{"formula": "monoclinic hafnium(IV) oxide", "sg": "P2_1/c", "case": "H-H pair (H_i–H_i), μ_tot(q = +1) = 1 μB, μ_tot(q = 0) = 0 μB, q = +1 in a metastable atomic configuration", "xc": "DD-r2SCAN + one-dimensional multiphonon theory with HSE06 coupling", "remark": "one charge is never the lowest (negative U); one vibration describes it poorly; the host also self-traps holes; from an extrapolated curve; other routes probably dominate; such values missed their lab check badly, and real capture can be far faster", "direct MPE hole capture cross section at room temperature (initial charge 0) [cm²]": 1.3e-17}
{"formula": "4H-carborundum", "sg": "P6_3mc", "case": "vacancy-B pair (V_Si–B_Si), Si(h)–Si(h) pair, M = 1 μB (q = 0), M = 0 μB (q = -1)", "xc": "HSE06 + one-dimensional multiphonon theory", "remark": "the same atoms are lower as another defect; may be a broken-symmetry spin state; the spin is unsure; from an extrapolated curve; other routes probably dominate; such values missed their lab check badly, and real capture can be far faster", "direct multiphonon electron capture cross-section at room temperature, charge state 0 [cm²]": 2.1e-22, "direct multiphonon electron capture cross-section at 150 K, charge state 0 [cm²]": 2.4e-23, "direct multiphonon electron capture cross-section at 450 K, charge state 0 [cm²]": 2.1e-21, "direct multiphonon electron capture coefficient at room temperature for the defect in charge state 0 [cm³/s]": 4.1e-15, "activation energy of the electron capture cross-section near 300 K, charge state 0 [eV]": 0.13}
{"formula": "α-aluminum(III) oxide", "sg": "R-3c", "case": "Br substitutional on O, spin-polarized, total moment 0 μB at charge state +1 and 1 μB at charge state 0", "xc": "HISS + one-dimensional multiphonon theory with HSE06 coupling", "remark": "one charge is never the lowest (negative U); one vibration describes it poorly; from an extrapolated curve; other routes probably dominate; such values missed their lab check badly, and real capture can be far faster", "direct multiphonon electron capture cross-section at room temperature, charge state +1 [cm²]": 1.3e-22}
{"formula": "diamond cubic elemental silicon", "case": "Y at an interstitial site, spin-polarized, total moment 0 μB at charge state +3 and 1 μB at charge state +2", "xc": "HISS + one-dimensional multiphonon theory with HSE06 coupling", "remark": "other routes probably dominate; such values missed their lab check badly, and real capture can be far faster", "direct MPE hole capture cross section at room temperature (initial charge +2) [cm²]": 3.1e-22}
{"formula": "β-trisilicon tetranitride", "sg": "P6_3/m", "case": "C substitutional on N, 3-fold Si-coordinated N site, mean distance 1.73 Å, total magnetic moment 1 μB for q = 0 and 0 μB for q = -1, metastable configuration for q = -1", "xc": "r2SCAN + one-dimensional multiphonon theory with HSE06 coupling", "remark": "from an extrapolated curve; other routes probably dominate; such values missed their lab check badly, and real capture can be far faster", "direct MPE hole capture cross section at room temperature (initial charge -1) [cm²]": 1.7e-16}
{"formula": "InGaZnO4", "sg": "P2/m", "case": "Sn on Ga's site next to a vacancy of O, with its cations ordered, on the O site with 2 Ga + 2 Zn neighbours at a mean 1.99 Å, net spin 1 μB at charge +2 and 0 μB at charge +1", "xc": "DD-r2SCAN + one-dimensional multiphonon theory with HSE06 coupling", "remark": "one charge is never the lowest (negative U); the pair isn't bound at some charges; other routes probably dominate; such values missed their lab check badly, and real capture can be far faster", "direct multiphonon electron capture cross-section at room temperature, charge state +2 [cm²]": 2.4e-17, "direct MPE hole capture cross section at room temperature (initial charge +1) [cm²]": 6.4e-21}
{"formula": "α-quartz SiO2", "sg": "P3221", "case": "interstitial N, net spin 0 μB at charge +1 and 1 μB at charge 0", "xc": "HISS + one-dimensional multiphonon theory with HSE06 coupling", "remark": "depends on where the coupling is taken; such values missed their lab check badly, and real capture can be far faster", "direct MPE hole capture cross section at room temperature (initial charge 0) [cm²]": 2.3e-17}
{"formula": "wurtzite GaN", "sg": "P63mc", "case": "interstitial F, net spin 1 μB at charge 0 and 0 μB at charge -1", "xc": "HISS + one-dimensional multiphonon theory with HSE06 coupling", "remark": "one charge is never the lowest (negative U); from an extrapolated curve; other routes probably dominate; such values missed their lab check badly, and real capture can be far faster", "direct MPE hole capture cross section at room temperature (initial charge -1) [cm²]": 1.4e-17}
{"formula": "beta-gallium sesquioxide", "case": "Te substitutional on O, 3-coordinate O site, mean O–Ga bond length 1.91 Å, spin-only moments 0 μB (charge +4) and 1 μB (charge +3)", "xc": "r2SCAN + one-dimensional multiphonon theory with HSE06 coupling", "remark": "the same atoms are lower as another defect; a lower electronic state was found; one charge is never the lowest (negative U); one vibration describes it poorly; from an extrapolated curve; such values missed their lab check badly, and real capture can be far faster", "direct multiphonon electron capture cross-section at room temperature, charge state +4 [cm²]": 6.7e-14}
{"formula": "monoclinic zirconium(IV) oxide", "case": "S substitutional on O, 3-coordinate O site, mean O–Zr bond length 2.09 Å, spin-only moments 0 μB (charge +2) and 1 μB (charge +1)", "xc": "HSE06 + one-dimensional multiphonon theory", "remark": "it has rearranged away from the named sites; one charge is never the lowest (negative U); other routes probably dominate; such values missed their lab check badly, and real capture can be far faster", "direct multiphonon electron capture cross-section at room temperature, charge state +2 [cm²]": 1.2e-15, "direct multiphonon electron capture cross-section at 150 K, charge state +2 [cm²]": 2e-15, "direct multiphonon electron capture cross-section at 450 K, charge state +2 [cm²]": 1e-15, "direct multiphonon electron capture coefficient at room temperature for the defect in charge state +2 [cm³/s]": 7.8e-09, "activation energy of the electron capture cross-section near 300 K, charge state +2 [eV]": -0.01}